formula  space group  system  theory  result
MgCuAlTe₃  Cm, no. 8  -  HSE06 hybrid DFT  calculated smallest direct gap 1.824 eV; shear modulus (Hill average) 19.65 GPa; Young's modulus (Hill average) 51.56 GPa; Poisson's ratio (Hill average) 0.312; longitudinal speed of sound in a polycrystal 3.934 km/s; transverse speed of sound in a polycrystal 2.057 km/s
Pb2CdS2Se  Imm2  +0.75% shear strain between [001] and [100]  HSE06 hybrid DFT  calculated smallest direct gap 1.605 eV; hole mass (harmonic mean over directions) 0.253 m_e; energy relative to the unstrained cell 0.120 meV/atom; shear stress 0.202 GPa